Computed values

formula  space group  system  method  result
GaAlO3  Cc  on the lattice of InAlO3  GGA-PBE  mean nearest-neighbour distance 1.864 Å; mean Ga-site bond distance (CN = 5) 2.042 Å
Ga4Te2SeS  -  sheet, +2% uniaxial strain along a shortest lattice vector, other dimensions held  GGA-PBEsol  mean nearest-neighbour distance 2.463 Å; distance between the outermost atomic planes 5.135 Å; shortest Te–neighbor distance in the first coordination shell 2.638 Å; d<sub>max</sub> from Te to its first coordination shell 2.668 Å
FePtNi2  Pmma  +2.4% uniaxial strain along [100], other dimensions held  GGA-PBEsol  mean nearest-neighbour distance 2.472 Å; shortest Fe–neighbor distance in the first coordination shell 2.395 Å; d<sub>max</sub> from Fe to its first coordination shell 2.763 Å
Al<sub>2</sub>SeS  No. 187  fixed Ga<sub>2</sub>SeS cell  PBE+D3(BJ)  mean nearest-neighbour distance 2.392 Å; mean Al-site bond distance (CN = 4) 2.434 Å
MoC  P63/mmc  on the lattice of MoN  GGA-PBEsol  mean nearest-neighbour distance 2.157 Å; mean C-site bond distance (CN = 6) 2.157 Å
KLaTi2Se6  P4/mmm  on the lattice of KLaHf2Se6  GGA-PBEsol  mean nearest-neighbour distance 2.762 Å; mean Ti-site bond distance (CN = 6) 2.583 Å
Co<sub>6</sub>WTa  No. 123  (001)-plane biaxial strain: +1.6%, cell clamped out of plane  r2SCAN meta-GGA  mean nearest-neighbour distance 2.533 Å; shortest W–neighbor distance in the first coordination shell 2.520 Å; d<sub>max</sub> from W to its first coordination shell 2.573 Å
Ru<sub>3</sub>Sr<sub>2</sub>BaO<sub>9</sub>  No. 65  (100)-plane biaxial strain: -4.5%, cell clamped out of plane  GGA-PBE  mean nearest-neighbour distance 2.077 Å; shortest Sr–neighbor distance in the first coordination shell 2.617 Å; d<sub>max</sub> from Sr to its first coordination shell 2.820 Å